Calculated properties

| Compound | Symmetry | Case | Method | Remark | Result |
|---|---|---|---|---|---|
| Al3Nb (niobium trialuminide) | I4/mmm, tetragonal | O at an interstitial site (O_{i}), tetragonal D0_22-ordered, space group I4/mmm (No. 139) | r²SCAN | not checked against measurements | formation energy relative to that of O's most stable site (extreme Al-rich limit, where a native defect costs no energy) 1.95 eV; formation energy relative to that of O's most stable site (extreme Nb-rich limit, where a native defect costs no energy) 0.00 eV; formation energy relative to that of O's most stable site (chemical potentials midway between their two extremes) 0.31 eV |
| Ni5Al3 | Cmmm | off-center O on Ni's site, the 4e Ni site, with the a axis shorter than b | r²SCAN | not checked against measurements | formation energy relative to that of O's most stable site (extreme Ni-rich limit, where a native defect costs no energy) 0.35 eV; formation energy relative to that of O's most stable site (extreme Al-rich limit, where a native defect costs no energy) 0.35 eV; formation energy relative to that of O's most stable site (chemical potentials midway between their two extremes) 0.35 eV |